Within DFT (r2SCAN), NdTh₂As₃ (space group Immm, #71) is found to have a plasma energy in r2SCAN of 4.75 eV, a resistivity at 300 K of a square wire 8 nm wide in r2SCAN of 28.4 μΩ cm, a phonon-limited resistivity at 77 K by Ziman's formula in r2SCAN of 3.00 μΩ cm, a Drude lifetime of the electrons at 300 K in r2SCAN of 12.8 fs, a rise of the phonon-limited resistivity with temperature at 300 K in r2SCAN of 0.353 % per K and a ratio of the highest to the lowest resistivity by direction of 1.10.

RhPt3Bi8 (space group P2/m) was studied in DFT (r2SCAN), where its plasma energy in r2SCAN equals 4.07 eV, its resistivity at 300 K of a square wire 8 nm wide in r2SCAN equals 35.4 μΩ cm, its phonon-limited resistivity at 77 K by Ziman's formula in r2SCAN equals 3.90 μΩ cm, its Drude lifetime of the electrons at 300 K in r2SCAN equals 15.7 fs, its rise of the phonon-limited resistivity with temperature at 300 K in r2SCAN equals 0.344 % per K and its ratio of the highest to the lowest resistivity by direction in r2SCAN equals 1.37.